Simulation summary

Compound & Symmetry & System & Method & Remark & Formation enthalpy [eV] & experimental value \\
\hline
TlInS$_{2}$-II & R-3m, no. 166 & neutral In$_{Tl}$ center, 28-atom supercell, referenced to the pure elements & rev-vdW-DF2 & doubtful: it includes the strain energy of another functional's geometry & 0.24 & - \\
Ba3Si4 & P42/mnm & neutral Si vacancy (3-fold site), 28-atom cell, Ba-rich & GGA-PBEsol & - & 0.09 & - \\
Sn$_{2}$Si$_{5}$Ge$_{7}$ & Imm2, no. 44 & neutral Va$_{Ge}$ center (site 2 of 4), 28-atom supercell, referenced to the pure elements & GGA-PBEsol & - & 1.73 & - \\
Ga$_{2}$NP & R3m, no. 160 & neutral Va$_{P}$ center, 28-atom supercell, referenced to the pure elements & GGA-PBEsol & - & 0.94 & - \\
RuAl2 & P4/mmm & neutral Al vacancy, 24-atom cell, Ru-rich & SevenNet-0 (machine-learned potential) & - & 1.53 & - \\
Na$_{2}$NiAlF$_{7}$ & Imma, no. 74 & neutral Va$_{Al}$ center, 44-atom supercell, referenced to the pure elements & r²SCAN & doubtful: it includes the strain energy of another functional's geometry & 14.59 & - \\
Ga$_{4}$AlAs$_{5}$ & Cm, no. 8 & neutral Va$_{As}$ center (site 1 of 5), 30-atom supercell, referenced to the pure elements & SevenNet-l3i5 (machine-learned potential) & - & 2.91 & - \\
IrPtNiAl3 & P4mm & neutral Ni-on-Al antisite (next to 5 Al, 4 Ni and 4 Pt), 24-atom cell, from the pure elements & GGA-PBEsol & doubtful & 1.04 & - \\
Ge & P-3m1 & neutral Ge vacancy, under +1.5% of biaxial strain in the (0001) plane, 36-atom cell, from the pure elements & SevenNet-0 (machine-learned potential) & - & 1.08 & Ge (Fd-3m): vacancy formation energy = 2.01 eV \\
HfTiN2 & P4/mmm & neutral N vacancy (next to 4 Hf and 2 Ti), 32-atom cell, from the pure elements & GGA-PBEsol & - & 3.63 & - \\
TaNbTe$_{4}$ & P-6m2, no. 187 & neutral Va$_{Te}$ center (next to 3 Ta), 24-atom supercell, referenced to the pure elements & PBE+D3(BJ) & - & 2.80 & - \\
HfSnO$_{4}$ & Cmmm, no. 65 & neutral Va$_{Sn}$ center, 24-atom supercell, referenced to the pure elements & GGA-PBEsol & - & 12.17 & - \\